Q: What does RPBE give for Mo at the Σ3(111)[1-10] coherent twin boundary in fcc Rh (solute coverage 1.33 atoms/nm²) (remark: the same calculation in r2SCAN missed its lab check)?
A: The segregation energy from its most stable site in bulk Rh (negative if bound) (most stable site) is -0.05 eV.